Simulation summary

crystal	symmetry	case	theory	remark	CBM depth below vacuum [eV]
Al2SeS	-	sheet	DFT (LDA)	-	4.04
BiSb3Se3Te3	Pm, #6	atomically thin sheet, 3L	HSE06@PBE	doubtful	4.18
Ga3AlAs4 (11-20) surface	R3m, #160	t_film = 10.0 Å	DFT (PBEsol)	-	4.37
LaSO (110) surface	Cmce, #64	t_film = 5.4 Å	HSE06@PBE	-	1.38